Computed values

Crystal; System; Method; Density ρ [g/cc]
solid Ga2(C3H7S)6 (C3H7S has SMILES CC(C)[S-]); molecular crystal, space group P-1, 1 formula unit per primitive cell, hypothetical packing copied from the Al analogue, an ordered model of a disordered crystal; rev-vdW-DF2; 1.409